crystal  space group  case  functional  remark  electron effective mass m* [m_e]
GeSi2  Imma, #74  at 4.5 GPa  LDA  doubtful: the gap is so narrow that the bands may be inverted  0.28
K3LiO2  Pn-3m, #224  -  r2SCAN+rVV10  -  0.44
HfS8Ti3  P-4m2, #115  on the lattice of HfZr3S8  GGA-PBE  doubtful: the gap is so narrow that the bands may be inverted  0.13
YAl4BN6  P3m1  at 3 GPa  revPBE  doubtful  1.92
MgAg2SiS4  I-4  -  LDA  -  0.21
S3TeZn4  Cm, #8  -3% biaxial strain in the (001) plane  GLLB-SC  -  0.20
PtS4Zr  P2/m, #10  +1.5% biaxial strain in the (100) plane  r²SCAN  -  0.46
CPH6F  -  sheet  PBE+D2  -  0.88
AlGaIn2S6  P-6m2, #187  at 2 GPa  GGA-PBEsol  -  0.11
Ba2O6TiZr  Fm-3m, #225  +1.5% biaxial strain in the (001) plane  WC  -  0.60
Ca3CdCl12Rb4  Im-3m, #229  -  LDA  -  0.45
α-PbO  P4/nmm  +2.25% biaxial strain in the (001) plane  rev-vdW-DF2  -  0.31